Computed values

Compound; Symmetry; System; Functional; Remark; Result
monoclinic Al2SnGeSe3S; Cm, #8; -; r2SCAN; -; ΔHf -0.6 eV/atom
VSbO5; C2/c; -; PBEsol; -; volume per atom 15 Å³/atom
NbPt6Ga; P4/mmm; -; BEEF-vdW; -; electronic DOS in a window of about ±0.2 eV centered on the Fermi energy 0.304 states/eV per atom
monoclinic LuAlTa2O8; P2/m, #10; -; r2SCAN; -; average Lu-site bond length (6 nearest neighbors) 2.181 Å
rhombohedral LaZnPO; R-3m, #166; -4.5% strain applied along the [11-20] axis; MACE-MPA-0 (machine-learned potential); without LO-TO splitting; highest phonon wavenumber at q = 0 (without LO–TO splitting) 384 cm-1
monoclinic Cd2Pb2SeS3; C2, #5; -; r2SCAN; without LO-TO splitting; highest phonon wavenumber at q = 0 (without LO–TO splitting) 246 cm-1
trigonal AlSiO3; P-31m, #162; -; PBEsol; -; ΔHf -2.8 eV/atom
trigonal MgZn5Se4Te2; P3m1, #156; -; HSE06; -; volume per atom 26 Å³/atom
orthorhombic WNb2Al9; Fmmm, #69; -; PBEsol; -; bulk resistivity at room temperature 70 μΩ·cm
Nb3TiMo4; P4/mmm; -; r²SCAN+rVV10; -; volume per atom 16 Å³/atom
double perovskite Cs2NaInBr6; -; -; r²SCAN+D3(BJ)-ATM; without LO-TO splitting; highest phonon wavenumber at q = 0 (without LO–TO splitting) 185 cm-1
trigonal strontium zinc oxide (SrZnO2); P3121, #152; -; r²SCAN+D3(BJ); -; electron effective mass m* 0.38 m_e
B20 NiSi; P213; -3% biaxial strain in the (001) plane, other dimensions held; MACE-MPA-0 (machine-learned potential); -; "energy difference ΔE with respect to the unstrained lattice 30.00 meV per atom; mean in-plane stress (negative in compression) -15.75 GPa"
monoclinic LiH2PO3S; Cm, #8; -; r²SCAN50; -; calculated bandgap 8.7 eV
tetragonal LiNaGa2S4; I-4, #82; -; PBEsol; -; εs 8
InB3P2Sb2; P-4m2; -; HSE06; -; volume per atom 18 Å³/atom
hexagonal CoNi5; P-62m, #189; -; SevenNet-0 (machine-learned potential); -; ΔHf 0.0 eV/atom
CrB-type niobium monoboride; -; -; HSEsol; without LO-TO splitting; highest phonon wavenumber at q = 0 (without LO–TO splitting) 627 cm-1
tetragonal Lu2MoO6; I-42m, #121; -; PBEsol; -; "elastic stiffness coefficient c33 229.5 GPa; elastic stiffness coefficient c44 38.60 GPa; ν (Hill average) 0.353; longitudinal wave speed cL in a polycrystal 5.199 km s⁻¹; transverse sound velocity vt of the polycrystalline aggregate 2.477 km s⁻¹; Debye temperature from elastic constants 349.8 K"
La2MnO4; I4/mmm; at 16 GPa; HSE06; -; volume per atom 13 Å³/atom
monoclinic Hf3TaS6Se2; C2/m, #12; -; r²SCAN+D3(BJ); -; volume per atom 22 Å³/atom
Pd2Mg3; P-3m1; -; WC; -; ΔHf -0.5 eV/atom
trigonal Sr3STe2; P-3m1, #164; -; PET-OMAD-S (machine-learned potential); -; ΔHf -1.9 eV/atom
tetragonal MgNb2Ni3; P4/mmm, #123; -; PET-OMat-S (machine-learned potential); without LO-TO splitting; highest phonon wavenumber at q = 0 (without LO–TO splitting) 283 cm-1